{"formula": "wurtzite aluminium nitride", "case": "uniaxial strain ε = -1% along [0001]", "xc": "revTPSS", "energy relative to the unstrained cell [meV/atom]": 1.070, "uniaxial stress, positive in tension [GPa]": -3.087}
{"formula": "YScIn₂N₄", "sg": "P4mm", "case": "ε = -3% along [001], all other strain components zero", "xc": "GGA-PBEsol", "energy relative to the unstrained cell [meV/atom]": 12.43, "uniaxial stress, positive in tension [GPa]": -11.06}
{"formula": "4H-SnS2", "sg": "P63mc", "case": "-1.2% uniaxial strain along [11-20]", "xc": "r2SCAN+D3(BJ)", "energy relative to the unstrained cell [meV/atom]": 1.375, "uniaxial stress, positive in tension [GPa]": -1.564}
{"formula": "t-zirconium(IV) oxide", "case": "uniaxial strain ε = -1% along [001]", "xc": "MS-B86bl", "energy relative to the unstrained cell [meV/atom]": 1.036, "uniaxial stress, positive in tension [GPa]": -2.443}
{"formula": "Mg₂BeS₃", "sg": "Cc", "case": "applied [010]–[001] shear of +3%", "xc": "GGA-PBEsol", "energy relative to the unstrained cell [meV/atom]": 1.836, "shear stress [GPa]": 1.013}
{"formula": "Be₄Si₃CN₈", "sg": "C2", "case": "uniaxial strain ε = -1.2% along [001]", "xc": "PET-OMAD-S (machine-learned potential)", "energy relative to the unstrained cell [meV/atom]": 1.697, "uniaxial stress, positive in tension [GPa]": -5.637}
{"formula": "anticotunnite dilithium oxide", "case": "+1.2% isotropic strain within the (001) plane", "xc": "r2SCAN+D3(BJ)-ATM", "energy relative to the unstrained cell [meV/atom]": 1.315, "mean in-plane stress, positive in tension [GPa]": 2.312}
{"formula": "MgZn4SSe4", "sg": "I-4m2", "case": "+2% uniaxial strain along [001], other dimensions held", "xc": "SevenNet-l3i5 (machine-learned potential)", "energy relative to the unstrained cell [meV/atom]": 2.279, "uniaxial stress, positive in tension [GPa]": 1.540}
{"formula": "antifluorite dimagnesium silicide", "case": "+3% isotropic strain within the (110) plane", "xc": "rSCAN", "energy relative to the unstrained cell [meV/atom]": 15.60, "mean in-plane stress, positive in tension [GPa]": 3.744}
{"formula": "SiSn", "sg": "P-6m2", "case": "+2% isotropic strain within the (0001) plane", "xc": "GFN1-xTB (tight binding)", "energy relative to the unstrained cell [meV/atom]": 6.125, "mean in-plane stress, positive in tension [GPa]": 2.017}
{"formula": "MgCdZn₂S₄", "sg": "P-42m", "case": "-2% isotropic strain within the (001) plane", "xc": "LDA", "energy relative to the unstrained cell [meV/atom]": 3.844, "mean in-plane stress, positive in tension [GPa]": -1.516}
{"formula": "Be₂PN₃", "sg": "Cmc2₁", "case": "uniaxial strain ε = +0.75% along [001]", "xc": "r²SCAN", "energy relative to the unstrained cell [meV/atom]": 0.773, "uniaxial stress, positive in tension [GPa]": 4.213}